First-principles data

Compound & Space group & System & Method & Result \\
\hline
aluminum gallium arsenide AlGaAs$_2$ & P-4m2 & lattice parameters set to AlGaP$_2$ values & DFT-PBE & average nearest-neighbor distance ⟨d$_{NN}$⟩ 2.382 Å; average of the 4 shortest interatomic distances from the As site 2.384 Å \\
CoPtAl$_2$ intermetallic & P2/m & +1.5% shear deformation between [100] and [010] & DFT-PBEsol & average nearest-neighbor distance ⟨d$_{NN}$⟩ 2.501 Å; minimum first-shell distance around Al 2.478 Å; longest Al–neighbour distance in the first coordination sphere 3.046 Å \\
Ge1 Li6 Ni6 Sn1 Zn2 & Fmm2 & lattice parameters set to Pt$_6$Li$_6$Zn$_2$SnGe values & DFT (LDA) & average nearest-neighbor distance ⟨d$_{NN}$⟩ 2.529 Å; average of the 12 shortest interatomic distances from the Ni site 2.687 Å \\
rubidium scandium tantalum oxide Rb$_2$ScTa$_2$O$_8$ & P4/mmm & lattice parameters set to Cs$_2$ScTa$_2$O$_8$ values & DFT-PBE & average nearest-neighbor distance ⟨d$_{NN}$⟩ 2.290 Å; average of the 8 shortest interatomic distances from the Rb site 3.284 Å \\
Au1 Ga1 S1 Se1 & - & 2D form & DFT (LDA) & average nearest-neighbor distance ⟨d$_{NN}$⟩ 2.415 Å; distance between the outermost atomic planes 4.623 Å; unit-cell edge length a 3.734 Å; average of the 4 shortest interatomic distances from the Au site 2.452 Å \\
Cd1 Cu2 O4 Si1 & P-3m1 & lattice parameters set to Cu$_2$ZnSiO$_4$ values & DFT-PBE & average nearest-neighbor distance ⟨d$_{NN}$⟩ 1.858 Å; average of the 6 shortest interatomic distances from the Cd site 2.196 Å \\
scandium orthotantalate & I4$_1$/a & +2.25% shear deformation between [110] and [001] & DFT (r2SCAN) & average nearest-neighbor distance ⟨d$_{NN}$⟩ 1.941 Å; minimum first-shell distance around O 1.896 Å; longest O–neighbour distance in the first coordination sphere 1.900 Å \\
CoGa$_2$ intermetallic & P4/mmm & - & DFT-PBE & average nearest-neighbor distance ⟨d$_{NN}$⟩ 2.511 Å; unit-cell edge length a 2.775 Å; c lattice constant 5.708 Å; average of the 12 shortest interatomic distances from the Co site 2.599 Å \\
Mn$_2$Fe$_2$PdNi$_{11}$ intermetallic & Amm2 & +2% biaxial strain parallel to (100), zero out-of-plane strain & DFT-PBEsol & average nearest-neighbor distance ⟨d$_{NN}$⟩ 2.482 Å; minimum first-shell distance around Fe 2.470 Å; longest Fe–neighbour distance in the first coordination sphere 2.598 Å \\
ruthenium mononitride & P-62m & lattice parameters set to TaN values & DFT-PBEsol & average nearest-neighbor distance ⟨d$_{NN}$⟩ 1.997 Å; average distance from the Ru site to its first coordination shell 2.136 Å \\
TiTaRu$_2$ intermetallic & P4/mmm & [001] axis strained by +2%, remaining dimensions unchanged & DFT-PBE & average nearest-neighbor distance ⟨d$_{NN}$⟩ 2.709 Å; minimum first-shell distance around Ru 2.692 Å; longest Ru–neighbour distance in the first coordination sphere 3.331 Å \\
titanium tantalum niobium nitride TiTa$_2$Nb$_3$N$_6$ & Cm & +4.5% shear deformation between [001] and [010] & DFT-PBEsol & average nearest-neighbor distance ⟨d$_{NN}$⟩ 2.129 Å; minimum first-shell distance around Ta 2.079 Å; longest Ta–neighbour distance in the first coordination sphere 2.254 Å \\